1. InGaZnO4 in the amorphous phase, O atom (neighbours In at 2.04 Å (which has 4 O), In at 2.06 Å (5 O), In at 2.24 Å (6 O); 3.23 Å from the defect) at an O vacancy (charge +1; the missing O was bonded to 3 In and 1 Zn; nearest metals Zn at 1.8 Å, In at 2.0 Å, In at 2.3 Å, In at 2.5 Å and Ga at 3.6 Å): HSE06 on r2SCAN geometries (remark: a learned potential made the glass; this form is never the stable one in HSE06) integrated s spin density within the atom's PAW sphere 0.005 electrons, p-electron spin moment of the atom within its PAW sphere 0.058 electrons